Compound & Space group & Theory & Result & observed \\
\hline
Mg4HfN4 & I-4 & r²SCAN, averaged at 300 K, over all directions & mean hole mass 5.93 mₑ & - \\
alpha-SrBr2 & - & r²SCAN, averaged at 300 K, over all directions & mean hole mass 3.73 mₑ & - \\
SrLu2H4O2 & P-3m1 & r²SCAN, averaged at 300 K, over all directions & mean hole mass 1.35 mₑ & - \\
WTeSe & P63mc & r²SCAN+rVV10, without spin-orbit coupling, averaged at 300 K, over all directions & mean hole mass 0.97 mₑ & - \\
ordered Sn0.5Ge0.5Se0.5S0.5 & Pmn2_1 & r²SCAN, averaged at 300 K, over all directions & mean hole mass 0.52 mₑ & - \\
YWB4 & Pbam & r²SCAN+rVV10, without spin-orbit coupling, averaged at 300 K, over all directions & mean hole mass 0.38 mₑ & - \\
SiC & Pnma & a calculation of effective masses (r²SCAN on HSE06's structure, without spin-orbit coupling) & mean hole mass 0.85 mₑ; hole mass in the lightest direction 0.39 mₑ; hole mass in the heaviest direction 2.86 mₑ; density-of-states mass of the holes 1.42 mₑ; holes' distance to the next band at their edge 0.12 eV; holes' least distance to the next band, among the states near their edge 0.04 eV & SiC (phase not stated): hole mass = 1 m_e (mean value) \\
PbZr2SnSe6 & R-3 & r²SCAN, without spin-orbit coupling, averaged at 300 K, over all directions & mean hole mass 1.04 mₑ & - \\